Calculations on Ni2ZnSi2 (space group P-3m1) with DFT-r2SCAN yield an interband imaginary permittivity ε″ at 0.5 eV of 20, an interband imaginary permittivity ε″ at 0.75 eV of 15, an interband imaginary permittivity ε″ at 1 eV of 13, an interband imaginary permittivity ε″ at 1.25 eV of 10, an interband imaginary permittivity ε″ at 1.5 eV of 14 and an interband imaginary permittivity ε″ at 2 eV of 17.

Calculations on MoGa4 (space group Im-3m, cubic) with DFT-r2SCAN yield an interband imaginary permittivity ε″ at 3 eV of 13 and an interband imaginary permittivity ε″ at 5 eV of 14.

With DFT-r2SCAN, we obtain for Y3Rh4B4C3 (space group I4/mmm) an interband imaginary permittivity ε″ at 0.5 eV of 29, an interband imaginary permittivity ε″ at 0.75 eV of 27, an interband imaginary permittivity ε″ at 1 eV of 26, an interband imaginary permittivity ε″ at 1.25 eV of 23, an interband imaginary permittivity ε″ at 1.5 eV of 19 and an interband imaginary permittivity ε″ at 2 eV of 15.

With DFT-r2SCAN, we obtain for TiMn2B2 (space group I4/mmm) an interband imaginary permittivity ε″ at 3 eV of 20 and an interband imaginary permittivity ε″ at 5 eV of 9.3.

With DFT-r2SCAN, we obtain for Ho2NiSn6 (space group Cmmm, orthorhombic) an interband imaginary permittivity ε″ at 0.5 eV of 53, an interband imaginary permittivity ε″ at 0.75 eV of 49, an interband imaginary permittivity ε″ at 1 eV of 33, an interband imaginary permittivity ε″ at 1.25 eV of 30, an interband imaginary permittivity ε″ at 1.5 eV of 32 and an interband imaginary permittivity ε″ at 2 eV of 23.

With DFT-r2SCAN, we obtain for Ca10Sn6F (space group I-42m, tetragonal) an interband imaginary permittivity ε″ at 3 eV of 10 and an interband imaginary permittivity ε″ at 5 eV of 5.8.

Calculations on Ca2Cu2Al (space group C2/c, monoclinic) with DFT-r2SCAN yield an interband imaginary permittivity ε″ at 0.5 eV of 83, an interband imaginary permittivity ε″ at 0.75 eV of 56, an interband imaginary permittivity ε″ at 1 eV of 36, an interband imaginary permittivity ε″ at 1.25 eV of 27, an interband imaginary permittivity ε″ at 1.5 eV of 20 and an interband imaginary permittivity ε″ at 2 eV of 11.

Calculations on YMgHg2 (space group Fm-3m, cubic) with DFT-r2SCAN yield an interband imaginary permittivity ε″ at 0.5 eV of 19, an interband imaginary permittivity ε″ at 0.75 eV of 27, an interband imaginary permittivity ε″ at 1 eV of 30, an interband imaginary permittivity ε″ at 1.25 eV of 30, an interband imaginary permittivity ε″ at 1.5 eV of 33 and an interband imaginary permittivity ε″ at 2 eV of 21.

With DFT-r2SCAN, we obtain for LaIr2Al2 (space group P4/nmm, tetragonal) an interband imaginary permittivity ε″ at 0.5 eV of 50, an interband imaginary permittivity ε″ at 0.75 eV of 28, an interband imaginary permittivity ε″ at 1 eV of 19, an interband imaginary permittivity ε″ at 1.25 eV of 20, an interband imaginary permittivity ε″ at 1.5 eV of 27 and an interband imaginary permittivity ε″ at 2 eV of 21.

With r2SCAN+rVV10, we obtain for Sn2SbTe4 (space group Cmmm, orthorhombic) an interband imaginary permittivity ε″ at 0.5 eV of 25, an interband imaginary permittivity ε″ at 0.75 eV of 4.3, an interband imaginary permittivity ε″ at 1 eV of 4.9, an interband imaginary permittivity ε″ at 1.25 eV of 13, an interband imaginary permittivity ε″ at 1.5 eV of 24 and an interband imaginary permittivity ε″ at 2 eV of 36.

Calculations on YbNi2H6 (space group P6/mmm) with DFT-r2SCAN yield an interband imaginary permittivity ε″ at 3 eV of 6.8 and an interband imaginary permittivity ε″ at 5 eV of 4.6.

Calculations on Y3RhPt2InGe2 (space group Amm2, orthorhombic) with DFT-r2SCAN yield an interband imaginary permittivity ε″ at 0.5 eV of 34, an interband imaginary permittivity ε″ at 0.75 eV of 19, an interband imaginary permittivity ε″ at 1 eV of 12, an interband imaginary permittivity ε″ at 1.25 eV of 17, an interband imaginary permittivity ε″ at 1.5 eV of 19 and an interband imaginary permittivity ε″ at 2 eV of 17.

Calculations on L21 LuCu2In with DFT-r2SCAN yield an interband imaginary permittivity ε″ at 3 eV of 15 and an interband imaginary permittivity ε″ at 5 eV of 9.1.

With DFT-r2SCAN, we obtain for CaPdGa2 (space group Cmcm, orthorhombic) an interband imaginary permittivity ε″ at 3 eV of 10 and an interband imaginary permittivity ε″ at 5 eV of 5.3.

Calculations on Y4GaPS2 (space group P2/m, monoclinic) with DFT-r2SCAN yield an interband imaginary permittivity ε″ at 0.5 eV of 23, an interband imaginary permittivity ε″ at 0.75 eV of 27, an interband imaginary permittivity ε″ at 1 eV of 21, an interband imaginary permittivity ε″ at 1.25 eV of 16, an interband imaginary permittivity ε″ at 1.5 eV of 12 and an interband imaginary permittivity ε″ at 2 eV of 8.5.

With DFT-r2SCAN, we obtain for Sc3Mg2Zr2 (space group Cmmm, orthorhombic) an interband imaginary permittivity ε″ at 3 eV of 13 and an interband imaginary permittivity ε″ at 5 eV of 5.9.

With DFT-r2SCAN, we obtain for Pd5Pt5Cu2 (space group C2/m, monoclinic) an interband imaginary permittivity ε″ at 0.5 eV of 165, an interband imaginary permittivity ε″ at 0.75 eV of 90, an interband imaginary permittivity ε″ at 1 eV of 57, an interband imaginary permittivity ε″ at 1.25 eV of 41, an interband imaginary permittivity ε″ at 1.5 eV of 31 and an interband imaginary permittivity ε″ at 2 eV of 20.

Calculations on La2Sc2CSb2 (space group I4/mmm, tetragonal) with DFT-r2SCAN yield an interband imaginary permittivity ε″ at 0.5 eV of 38, an interband imaginary permittivity ε″ at 0.75 eV of 19, an interband imaginary permittivity ε″ at 1 eV of 13, an interband imaginary permittivity ε″ at 1.25 eV of 9.5, an interband imaginary permittivity ε″ at 1.5 eV of 7.8 and an interband imaginary permittivity ε″ at 2 eV of 8.0.

Calculations on CaScBi (space group I4/mmm) with r2SCAN+rVV10 yield an interband imaginary permittivity ε″ at 0.5 eV of 9.1, an interband imaginary permittivity ε″ at 0.75 eV of 7.2, an interband imaginary permittivity ε″ at 1 eV of 8.0, an interband imaginary permittivity ε″ at 1.25 eV of 8.3, an interband imaginary permittivity ε″ at 1.5 eV of 7.9 and an interband imaginary permittivity ε″ at 2 eV of 4.9.

Calculations on LaCuSi3 (space group I4mm, tetragonal) with DFT-r2SCAN yield an interband imaginary permittivity ε″ at 3 eV of 19 and an interband imaginary permittivity ε″ at 5 eV of 7.6.

Calculations on LaInSnBi (space group Pmmm, orthorhombic) with r2SCAN+rVV10 yield an interband imaginary permittivity ε″ at 3 eV of 13 and an interband imaginary permittivity ε″ at 5 eV of 6.3.

Calculations on LaPtAuIn2 (space group P4/nmm) with DFT-r2SCAN yield an interband imaginary permittivity ε″ at 0.5 eV of 75, an interband imaginary permittivity ε″ at 0.75 eV of 45, an interband imaginary permittivity ε″ at 1 eV of 36, an interband imaginary permittivity ε″ at 1.25 eV of 25, an interband imaginary permittivity ε″ at 1.5 eV of 17 and an interband imaginary permittivity ε″ at 2 eV of 14.

Calculations on Nb6C2N (space group P-3m1, trigonal) with DFT-r2SCAN yield an interband imaginary permittivity ε″ at 0.5 eV of 81, an interband imaginary permittivity ε″ at 0.75 eV of 56, an interband imaginary permittivity ε″ at 1 eV of 41, an interband imaginary permittivity ε″ at 1.25 eV of 36, an interband imaginary permittivity ε″ at 1.5 eV of 30 and an interband imaginary permittivity ε″ at 2 eV of 24.

With DFT-r2SCAN, we obtain for Mo4InGaC2 (space group P-6m2, hexagonal) an interband imaginary permittivity ε″ at 3 eV of 18 and an interband imaginary permittivity ε″ at 5 eV of 9.5.